Computed values

crystal, space group, system, functional, remark, substitution energy E_sub [eV]
GeSiCSn, Pmc21, "gallium-for-silicon substitution, 1 in 8", optB88-vdW, doubtful: it includes the strain energy of another functional's geometry, 0.4
MoLa2O6, P21/c, "chromium-for-molybdenum substitution, 1 in 4", WC, doubtful: it includes the strain energy of another functional's geometry, 1.8
HgCu2SiSe2Te2, C2, "chlorine-for-selenium substitution, 1 in 8", hybrid DFT (HSE06), doubtful, 0.6
Ta3B4, Immm, "palladium-for-tantalum substitution (7-fold site), 1 in 15", MACE-MPA-0 (machine-learned potential), -, 2.5
NiPd2Pt2Co3, P-4m2, "copper-for-cobalt substitution (site 3 of 3), 1 in 12", MACE-MPA-0 (machine-learned potential), -, -0.2
TiZrHf2Se8, C2/m, "vanadium-for-hafnium substitution, 1 in 8", MACE-MPA-0+D3(BJ) (machine-learned potential), -, 2.3
EuH2C2O6, Amm2, "boron-for-carbon substitution (site 1 of 3), 1 in 8", GAM, doubtful: it includes the strain energy of another functional's geometry, -2.5
Cu2HgSnS4, I-42m, "Pt substituting for Sn, 1 in 5", rMS-RPBEl, doubtful: it includes the strain energy of another functional's geometry, 1.7
GaNi2Ca, C2/m, "sodium-for-calcium substitution (20-fold site), 1 in 9", DFT-LDA, doubtful: it includes the strain energy of another functional's geometry, 1.0
Pt2Ni3CuAl6, Cm, "Co substituting for Pt (next to 8 Al, 1 Cu, 4 Ni and 1 Pt), 1 in 6", r2SCAN+rVV10, -, 1.1
ZnFr2F4, I4/mmm, "chlorine-for-fluorine substitution (next to 1 Zn), 1 in 20", PET-MAD-S 1.6 (machine-learned potential), -, 2.0
Sn2GeSi, P-6m2, "In substituting for Si, 1 in 8", DFT (r2SCAN), doubtful, 0.3
BiSn4In10, I4/m, "silver-for-indium substitution (8-fold site), 1 in 20", DFT-LDA, doubtful: it includes the strain energy of another functional's geometry, 0.3
L10 CuAu, -, "mercury-for-gold substitution, 1 in 16", hybrid DFT (HSE06), doubtful: it includes the strain energy of another functional's geometry, 0.4
ordered W1.5Mo1.5Al, Pmm2, "indium-for-aluminum substitution (site 1 of 2), 1 in 8", SG4, doubtful: it includes the strain energy of another functional's geometry, 1.7
β-Nb2C, -, "boron-for-carbon substitution (site 2 of 2), 1 in 9", rVV10, doubtful: it includes the strain energy of another functional's geometry, 0.8
Ga3Fe, P42/mnm, "indium-for-gallium substitution (3-fold site), 1 in 24", DFT-LDA, doubtful: it includes the strain energy of another functional's geometry, 0.6
HfBiCuS4, Imma, "titanium-for-hafnium substitution, 1 in 4", hybrid DFT (HSE06), -, 1.1
Al3Cu2Ba, Cmcm, "gold-for-copper substitution, 1 in 8", hybrid DFT (HSE06), -, -0.7
Cu3Au-type Pt3Ti, -, "silicon-for-platinum substitution, 1 in 24", hybrid DFT (HSE06), -, 2.0
Al4SrO7, C2/c, "rubidium-for-strontium substitution, 1 in 4", r2SCAN+D3(BJ), doubtful: it includes the strain energy of another functional's geometry, 5.6
SiC2N4, Pn-3m, "gold-for-silicon substitution, 1 in 8", hybrid DFT (HSE06), -, 11.3
B2 RuSi, -, "indium-for-silicon substitution, 1 in 16", SevenNet-l3i5 (machine-learned potential), -, 2.2
Au2Mg2Ca, I4/mmm, "cadmium-for-calcium substitution, 1 in 5", hybrid DFT (HSE06), -, 1.6